DFT results

## PbSi5C5Sn (space group P3m1)
DFT (PBE) results
remark: doubtful: it includes the strain energy of another functional's geometry
formation enthalpy: -0.05 eV per atom